Simulation summary

With rev-vdW-DF2, we obtain for the reaction MoCp(NH)* → Mo(Cp)* + NH* on Mo/N-terminated β-Mo2N(001) (remark: this method puts whole depositions too far uphill) a ΔE<sub>r</sub> (each adsorbed species calculated separately) of 0.54 eV. Calculations on HCHO* → HCO* + H* on Co/Si-terminated CoSi<sub>2</sub>(110) with RPBE//rev-vdW-DF2 yield a transition-state energy relative to the adsorbed reactant of 0.96 eV and a saddle-point energy with respect to the gaseous reactant of -0.37 eV. Calculations on a Si dangling bond (backed by two N and one O) (charge +1; 1.9 Å into the amorphous Si3N4 from the interface; nearest its centre are Si at 0.0 Å, O at 1.6 Å and N at 1.7 Å) in a stack of layer of SiO<sub>2</sub> on top of Si<sub>3</sub>N<sub>4</sub> with PBEsol on HSE06 geometries (remark: atoms' shifts narrowly missed their lab check; one small model of the interface) yield a defect-induced initial-state Si 2p core-level shift for one atom 2.6 Å from the defect center of 1.02 eV, a defect-induced initial-state N 1s core-level shift for one atom 2.8 Å from the defect center of 0.86 eV, a defect-induced Si 2p core-level binding energy shift (initial-state approximation, single atom at 2.8 Å from the defect centre, lower-valued of 2 groups there) of 0.67 eV, an initial-state ΔBE(Si 2p) due to the defect (single atom, higher ΔBE of 2 site types 2.8 Å from defect center) of 0.85 eV, a defect-induced initial-state Si 2p core-level shift for one atom 2.9 Å from the defect center of 0.80 eV and a defect-induced N 1s core-level binding energy shift (initial-state approximation, single atom at 3.1 Å from the defect centre, lower-valued of 2 groups there) of 0.58 eV. With DFT-LDA, we obtain for vacancy-compensated Ba-doped Pca2₁ HfO<sub>2</sub>, Ba on 3.12% of cation sites and vacancies on 1.56% of O sites ((111) film at +1% biaxial strain, one quasi-random Hf31BaO63 cell, single domain, axis 1 the long one and 3 along the polarization as counted from fluorite) (remark: not checked against measurements) a 33 component of the piezoelectric stress tensor e of -1.39 C m⁻², a 31 component of the piezoelectric stress tensor e of -1.47 C m⁻², a 32 component of the piezoelectric stress tensor e of -1.51 C m⁻², a 15 component of the piezoelectric stress tensor e of -0.23 C m⁻² and a 24 component of the piezoelectric stress tensor e of 0.61 C m⁻². With r2SCAN+rVV10, we obtain for AlEt3 adsorbed on bare NiAl(110) (coverage 1.08 per nm², intact) (remark: this method missed its lab check; counts from the monomer, though the vapour can be largely dimers) a ΔE<sub>ads</sub> (negative means binding) of -1.36 eV. With DFT (PBEsol), we obtain for rutile TiO2 with 1 Mg for Ti and 1 O vacancy in 8 formula units (lowest arrangement found, (110) film clamped to the lattice of RuO2, space group P1, the ideal rutile cell's axes a ≤ b, single domain at 0 K and fixed strain) (remark: the same calculation in r2SCAN+rVV10 missed its lab check; for one orientation of the dopants; the cell is polar, so this may be a frozen ferroelectric's response; undoped rutile TiO2 comes out much too soft) a smallest eigenvalue of the static dielectric tensor of 53.3, an intermediate principal static dielectric constant of 94.5 and a largest principal zero-frequency dielectric constant of 238. Calculations on a complex of a substitutional C impurity at the Al site and a substitutional C impurity at the Al site in α-Al<sub>2</sub>O<sub>3</sub> (R-3c) (charge +2, Ci symmetry, local vibrational mode: the 4th highest of 6, shared by the defect's C and C) with r2SCAN meta-GGA yield a polar angle θ of the displacement relative to c (other C of the two in the defect) of 89 °. Calculations on a substitutional Mg impurity at the Ga site in β-Ga<sub>2</sub>O<sub>3</sub> (octahedral Ga site, charge -1, no free-carrier scattering, averaged over directions) with r2SCAN + T-matrix and Boltzmann transport (remark: this method missed its lab check on dopants that give free carriers; the defect's scattering is probably a little low) yield a k<sub>L</sub> (300 K, defect conc. 1e17 cm⁻³) of 18.7 W/m·K, a lattice thermal conductivity at room temperature for a defect concentration of 1 × 10¹⁸ cm⁻³ of 18.7 W/m·K, a lattice thermal conductivity at room temperature for a defect concentration of 1 × 10¹⁹ cm⁻³ of 18.6 W/m·K, a κ<sub>latt</sub>(300 K) at a defect concentration of 1×10²⁰ cm⁻³ of 17.9 W/m·K and a phonon thermal conductivity at room temperature and a defect density of 1 × 10²¹ cm⁻³ of 14.0 W/m·K. Calculations on gaseous SnMe2(CF3) (name: dimethyl(trifluoromethyl)tin) with ωB97X-D3(BJ) yield a zero point energy (ZPE) of 2.326 eV. Calculations on a substitutional Au impurity at the Y site in cubic Y<sub>2</sub>O<sub>3</sub> (Ia-3) (on the 24d site with 6 O neighbours at a mean 2.28 Å) with G₀W₀@r2SCAN + r2SCAN relaxation energies (remark: spin-orbit coupling matters here, and is left out; less sure for a partly filled d or f shell; may be too deep; the host's gap may be too narrow; not converged with the cell's size; not checked against measurements) yield a (0/2-) defect level above the top of the valence band of 2.85 eV. With HSE06 on r2SCAN geometries, we obtain for an O atom (bonded to 2 In and 1 Zn; 3.38 Å from the defect) at interstitial H (charge -1; as a hydroxyl; nearest metals In at 2.5 Å, In at 2.6 Å, In at 2.6 Å, In at 2.7 Å and Zn at 3.4 Å) in amorphous multicomponent oxide with In, Ga and Zn cations in a mole ratio of 5:1:3 (remark: such values missed their lab check; a learned potential made the glass; it may ionize in a larger cell; metals trap two of the electrons, and in HSE06 such forms are almost never as stable as charge +1; includes a lasting rearrangement of the glass) a ¹⁷O quadrupolar coupling constant C_Q of 6.24 MHz. With scalar-relativistic PBE0, we obtain for the helium–lanthanum neutral-atom pair in isolation (lowest electronic state found, relative to the separate atoms) (remark: not checked against measurements) an interatomic potential energy U(r) at r = 1.4 Å of 6.697 eV, an interatomic potential energy U(r) at r = 1.5 Å of 4.573 eV, an interatomic potential energy U(r) at r = 1.6 Å of 3.085 eV, an interatomic potential energy U(r) at r = 1.8 Å of 1.369 eV, an interatomic potential energy U(r) at r = 2 Å of 0.617 eV and an interatomic potential energy U(r) at r = 2.2 Å of 0.319 eV. With LAK on r2SCAN geometries, we obtain for the O atom (of those within 4 Å) whose 1s level changes most at an O vacancy (charge +2) in low-density a-InGaZnO<sub>4</sub> (ρ = 4.75 g/cm³) (remark: such values missed their lab check; a learned potential made the glass; some sites aren't minima in HSE06; some sites include a lasting rearrangement of the glass) a mean absolute nuclear quadrupole coupling constant C_Q of oxygen-17 across the 3 sites bonded to 3 indium and 1 zinc neighbours of 3.40 MHz, a mean absolute nuclear quadrupole coupling constant C_Q of oxygen-17 across the 4 sites bonded to 1 indium and 2 gallium neighbours of 5.44 MHz and a size of the quadrupole coupling C_Q of ¹⁷O (mean over the 5 sites where it's bonded to 1 In, 1 Ga and 1 Zn) of 4.97 MHz. Calculations on the gas-phase reaction [Zn(iPr)2]2 → 2 Zn(iPr)2 with r2SCAN-D4//PBE0-D3(BJ) (remark: not checked against measurements; the dimer is a loose pair) yield an enthalpy change of dissociation at 298 K of 36.8 kJ/mol. With r2SCAN meta-GGA, we obtain for a Si dangling bond (backed by three O) with added H near the interface of nitrided SiO2 on Si0.75Ge0.25(110) strained to Si (6.1 Å into the amorphous SiO2 from interface 1) (remark: one site in one model; this method missed its lab check) a d(Si-H), q = 0 of 1.468 angstrom, a harmonic Si–H stretching wavenumber in charge state 0 of 2294 cm⁻¹, an anharmonic ν(Si-H), q = 0 of 2228 cm⁻¹, a harmonic vibrational frequency of the Si-D stretch, charge 0 of 1651 cm⁻¹ and an anharmonic Si-D LVM wavenumber, q = 0 of 1616 cm⁻¹. With RPBE//r2SCAN+rVV10, we obtain for the reaction 1/2 Cl2(g) → Cl(surface) on rearranged form of bare C54-TiSi2(001), after adsorbing 5.1 Cl per nm² (1.57 nm² cell) (remark: not checked against measurements; a rebuilt layer, which a real surface needn't reach) a coverage-averaged reaction energy, 0 → this coverage of -2.31 eV and a mean energy change of the reaction on going from 3.8 nm⁻² to this coverage of -2.26 eV. With HSE06-D3(BJ)//r2SCAN+rVV10, we obtain for the reaction Si-H* + Ru(tmm)(CO)3 → Si-Ru(CO)3(tmm·H)* (Ru(tmm)(CO)3 = tricarbonyl(trimethylenemethane)ruthenium) at a full inhibitor layer of butylphosphonic acid (bound by BuPO3H2 + H* → PC4H10O3* + H2; 5.1 per nm²), less one molecule per cell, on 2×1-reconstructed Si(100) with both atoms of each dimer terminated by one H apiece (1.18 nm² cell) (remark: not checked against measurements; a surface atom is drawn up, over an unknown barrier; from a constrained structure, not a true saddle; other bonds change too) a transition-state level, with the zero of energy at the separated reactants of 5.79 eV, a surface reaction barrier starting from the adsorbed state of 6.33 eV and a ΔE‡ shift of the TS level by the inhibitor (inhibited − uninhibited, best site on each) of 4.69 eV. With detailed balance with unit sticking on r2SCAN+rVV10//rev-vdW-DF2, we obtain for Cu(111) with adsorbed CH<sub>3</sub>C(CH<sub>3</sub>)NC(CH<sub>3</sub>)O (remark: the same calculation in rev-vdW-DF2 missed its lab check on binding energies) a log₁₀ of the desorption rate coefficient in s⁻¹ at 200 °C of 6.4, a log₁₀ of the desorption rate coefficient in s⁻¹ at 300 °C of 8.7 and a log₁₀ of the desorption rate coefficient in s⁻¹ at 400 °C of 10.3. With DD-r2SCAN, we obtain for interstitial Si in 3C-SiC (F-43m) (in its lowest form at each charge) (remark: not checked against measurements) a relaxation volume ΔV<sub>rel</sub> of the +3 charge state, Fermi energy at the valence band edge of 8.7 Å3, a charge-state +3 relaxation volume, Fermi level pinned to the conduction band edge of 7.8 Å3, a formation energy shift per percent of tensile biaxial (001) strain, q = +3, at E<sub>F</sub> = E<sub>V</sub> of -172 meV/%, a strain sensitivity of the defect formation energy under [110] uniaxial tensile stress, signed minimum over orientations (q = +3, Fermi level at VBM) of -96 meV/% and a formation energy change per unit tensile strain under [110] uniaxial stress, highest value over orientations, q = +3, E<sub>F</sub> at the valence band maximum of -87 meV/%. With r2SCAN+rVV10, we obtain for (001)-oriented polar orthorhombic HfO<sub>2</sub> (space group Pca2_1) between short-circuited boron-terminated ZrB<sub>2</sub>(0001) electrodes (8 cation planes thick, AlB2-type ZrB2 strained to fit the film, abrupt single-domain model, polarization counted from cubic fluorite, at the interface that the polarization points away from) (remark: not checked against measurements) a surface density of contacts between the film's O and the electrode's B of 15.3 per nm², a min. contact length (film O to electrode B) of 1.49 angstrom, a mean contact distance d(O_film–B_electrode) of 1.53 angstrom, a surface density of contacts between the film's Hf and the electrode's B of 24.2 per nm², a min. contact length (film Hf to electrode B) of 2.45 angstrom and a mean contact distance d(Hf_film–B_electrode) of 2.79 angstrom. With HSE06 ΔSCF, we obtain for an O atom (bonded to 3 Hf at 1.94 to 2.09 Å; 5.5 Å into the amorphous HfO2 from the interface) in a stack of HfO<sub>2</sub> on indium-terminated (001) InAs (remark: atoms' shifts narrowly missed their lab check; one small model of the interface) an O 1s binding energy shift relative to the average inside the amorphous HfO<sub>2</sub> of -0.12 eV. Calculations on the Σ7 (321)[-111] symmetric tilt grain boundary in fcc Al (pulled along its normal at 0 K with the lateral lattice held, 52-site bicrystal 4.9 Å across at its narrowest with boundaries 14 Å apart, 450 eV cutoff, strain counted from the clean bicrystal's length) with r2SCAN meta-GGA (remark: not fully relaxed) yield a radius of the largest empty sphere between nuclei at 18% strain of 2.9 angstrom and a largest lateral slip between neighbouring atoms (at 18% strain) of 1.7 Å. Calculations on the reaction MoO2(acac)2 → C10H13MoO6* + H* (by C-H scission; MoO2(acac)2 = bis(acetylacetonato)dioxomolybdenum) at a full inhibitor layer of bis(dimethylamino)dimethylsilane (bound by SiMe2(NMe2)2 → SiC6H17N2* + ½ H2; 2.0 per nm²), less one molecule per cell, on clean molybdenum (110) surface (1.54 nm² cell) with r2SCAN+rVV10 yield a C–H distance between the reacting atoms in the transition state of 1.61 angstrom, a H–Mo distance between the reacting atoms in the transition state of 1.87 angstrom and a C–Mo distance between the reacting atoms in the transition state of 2.47 angstrom. With rev-vdW-DF2, we obtain for interstitial fluorine just below the Ni/Si-terminated (111) surface of NiSi (axes b < a < c, the most weakly bound atom of an adsorbed layer of 5.2 F atoms/nm² (4 per cell), with the others left on the surface, most stable site up to 2.15 Å deep) (remark: metastable, as a structure with another adatom moved lies lower) a signed vertical distance of F above the clean slab's top atoms of -2.46 angstrom, a F–Si nearest-neighbour distance of 1.72 angstrom, a F–Ni nearest-neighbour distance of 2.12 angstrom, a d(F–F) to the nearest other atom of the adlayer of 4.48 angstrom and a net charge on fluorine (Bader partitioning) of -0.90 e.